{"formula": "H_fcc/Ru(0001) at θ_H = 1", "case": "surface Ru atom (bonded to 2 H and 9 Ru, and to Sn of the adsorbate; 0.1 Å above the adsorbate-free surface's top heavy atom) beside reacted Sn(NMe2)4 (split into C6H18N3Sn (on Ru) and C2H7N (with H from the slab, with no bond to the surface)), coverage 0.99 per nm²", "xc": "r2SCAN on r2SCAN+rVV10 geometries", "remark": "other products may be lower", "ground-state partial charge on Ru from Bader analysis [e]": -0.01, "Bader charge on core-ionised Ru, counting the hole's positive charge [e]": -0.31}